Calculated properties

Compound  Space group  Case  Method  Remark  Result
cubic Ni₃Si  Pm3̄m, no. 221  Mg diffusion via vacancies, substitutional on the Ni site, paired with V_Ni  r²SCAN  -  Bader charge of Mg (in the lowest state) 1.59 e; magnetic moment of Mg (in the lowest state) 0 μB; relaxation volume (in the lowest state) 2.9 Å³; shortest Mg-Ni distance (in the lowest state) 2.41 Å; shortest Mg-Si distance (in the lowest state) 2.55 Å
(111) face of bare gold  -  ordered monolayer of the carboxylic acid C12H25NO2 (R-COOH → RCOO* + ½ H2, R = 11-aminoundecyl), 4.58 molecules/nm², 1 per cell  rev-vdW-DF2  not checked against measurements; without the herringbone reconstruction  reaction energy per molecule (from the uncoated surface and the gas, negative if favourable) -0.69 eV; reaction energy per area (from the uncoated surface and the gas, negative if favourable) -3.2 eV/nm²; work function of the uncoated surface 5.44 eV
CHCHCHCHCHCH_ad → 2 CHCHCH_ad on Ir(100)  -  -  RPBE//rev-vdW-DF2  not checked against measurements  reaction energy (each species adsorbed separately) -0.39 eV
reaction H2* → 2 H* on Al-terminated γ-TiAl(110) precovered with 10.2 CH3 per nm²  -  simulation cell of 1.37 nm² in the surface plane  rev-vdW-DF2  the layer has a lower arrangement that the search missed; the surface itself rearranges; counts from the reactant's rearranged layer; may include a further rebuilding of the surface  H-H distance in the transition state (breaking bond) 1.05 Å; magnitude of the transition state's imaginary frequency (rigid slab) 1288 cm-1; net Bader charge on the adsorbate in the transition state -0.65 e; zero-point correction to the forward barrier -0.01 eV
gas-phase reaction MoH2Cp2 + SiF(OSiH3)3 → MoH2CpF + Si(OSiH3)3(cyclo[CHCHCHCHCH])  -  second reactant: a molecular model of a fluoride; surface modeled: silica  r2SCAN-D4//ωB97X-D3(BJ)  not checked against measurements  reaction enthalpy at 298 K 239.6 kJ/mol
Pca21 Hf₀.₅Zr₀.₅O₂ with Se replacing 6.25% of the anions  -  zero stress, single Hf₁₆Zr₁₆O₆₀Se₄ SQS, homogeneous polarization switching via Pbcm, O ions crossing the cation planes  GGA-PBEsol  the same calculation in r2SCAN+rVV10 missed its lab check; real films switch at far lower fields  intrinsic coercive field from the path's steepest slope (forward) 7.9 MV/cm; intrinsic coercive field from the path's steepest slope (backward) 7.0 MV/cm
polar orthorhombic HfO₂  Pca2₁, no. 29  Si substitutional on Hf neighboring an Y substitutional on Hf, charge 0, spin 1/2, about C1 symmetry, nucleus: Hf with 7 O at 2.08 to 2.34 Å, 3.38 Å from the atom with the most spin  DD-PBE0 on HSE06 geometries  a lower, rearranged state exists; the electron may be partly the host's own  net spin on the atom (in its Voronoi cell) -0.003 electrons
Si  -  Au at a substitutional site neighboring Sn at a substitutional site, net spin moment: 1 μB for charge 0, 0 μB for charge -1  HSE  such values missed their lab check  emission width at 0 K (electron capture at charge 0) 0.10 eV; emission width at 0 K (hole capture at charge -1) 0.10 eV
monoclinic (P21/c) ZrO2 with S on 1.56% of the anion sites  -  stress-free, Zr32O63S cell  r²SCAN  not checked against measurements  energy relative to the polar Pca21 phase -51.2 meV per formula unit
Ru(0001) fully covered with fcc-site H  -  Hf atom (in C8H21HfO4; bonded to 4 O, and to 3 Ru of the surface) of reacted Hf(OEt)4 (turned into C8H21HfO4 (with H from the slab, on Ru)), surface coverage 0.63 nm⁻²  RPBE ΔSCF on r2SCAN+rVV10 geometries  not checked against measurements; other products may be lower; less sure for a transition metal in a compound  core-level Hf 4f7/2 binding-energy shift (relative to Hf bonded to 4 O in gaseous Hf(OEt)4, after adding the adsorbate-free surface's work function) -0.83 eV
amorphous InGaZnO₄ surface at a coverage of 6.9 OH per nm²  -  C atom (in C4H13N2OSn; bonded to 3 H and N; C-N 1.48 Å; one of 2 alike) of the adsorbed product of the step O-Sn(NMe2)3* + H2O → O-Sn(NMe2)2(OH)* + HNMe2 (earlier: Sn(NMe2)4 binds at O-H and loses NMe2 as HNMe2), surface coverage 0.86 nm⁻²  r2SCAN on r2SCAN+rVV10 geometries  one small patch, and a learned potential made the glass; the surface is metastable, as it has a lower form; the product may have lower forms  Bader charge of C (ground state) 0.30 e; Bader charge of C (with the core hole, counting its charge) -0.80 e; adsorbate's gain of Bader electrons with the core hole (which overstates the charge transfer) 0.16; range of the initial-state C 1s shifts over the like atoms (highest less lowest) 0.13 eV
bilayer of GaSe-type GaInS2 (S-In-Ga-S from the bottom) on ZrS2 sliding from AbC AccA to AbC BaaB stacking  -  stacking listed bottom to top, anions in uppercase, layers strained to a common in-plane lattice constant  optB86b-vdW  not checked against measurements; this method probably binds layers somewhat too strongly  interlayer binding energy (in AbC AccA stacking) 20.52 meV/Å²; sliding barrier (out of AbC AccA stacking) 20.32 meV per unit cell; sliding barrier per area (out of AbC AccA stacking) 1.725 meV/Å²; sliding barrier (out of AbC BaaB stacking) 6.70 meV per unit cell
α-Al2O3  R-3c  Cl on O's site next to La on Al's site, charge 0, spin 1/2, about C1 symmetry, nucleus: O with 4 Al at 1.86 to 2.09 Å and 1 La at 2.81 Å, 2.81 Å from the atom with the most spin  r2SCAN on HSE06 geometries  this charge is never the stable one  quadrupole coupling eQVzz/h of ¹⁷O 1.36 MHz; net spin on the atom (in its Voronoi cell) 0.041 electrons
hexagonal VSi₂  P6₂22, no. 180  F interstitial, most favorable position, F surrounded by 1 Si and 2 V atoms, with respect to F in gaseous F₂  r2SCAN+rVV10 on rescaled r2SCAN geometries  not checked against measurements  solution energy (without zero-point energy) 1.33 eV; solution energy (with zero-point energy from r2SCAN) 1.38 eV
gaseous SeHI  -  name: hydridoiodoselenium  G0W0@ωB97X-D3(BJ)//ωB97X-D3(BJ)  not checked against measurements  binding energy of occupied level 6 (counted from the highest, with levels of like energy grouped) 20.6 eV; binding energy of occupied level 7 (counted from the highest, with levels of like energy grouped) 23.6 eV
the gas-phase ion-pair formation e⁻ + Ni(OH)(dmap) → Ni(dmap)⁺ + OH⁻ + e⁻  -  dmap: 1-dimethylamino-2-propoxo  B2GP-PLYP-D3(BJ)//ωB97X-D3(BJ)  not checked against measurements  thermochemical threshold energy at 0 K 8.88 eV